At the DD-PBE0 on HSE06 geometries level, Ru incorporated on the Ge sublattice in rutile GeO2 (P4_2/mnm, No. 136) (charge 0, spin 1, about D2h symmetry, nucleus: Ru with 6 O at 1.95 Å, part of the defect and with the most spin) (remark: not checked against measurements) shows a quadrupolar coupling constant of ruthenium-101 of 223 MHz.
According to HSE06, Ru incorporated on the Ti sublattice in tetragonal O3SrTi (I4/mcm, No. 140) (charge -1, spin 1/2, about C4h symmetry, nucleus: Ru with 6 O at 1.99 to 2.03 Å, part of the defect and with the most spin) (remark: not checked against measurements; some of the distortion may be the host's own) has a quadrupolar coupling constant of ruthenium-101 of -172 MHz and an asymmetry parameter of the electric-field-gradient (EFG) tensor of 0.00.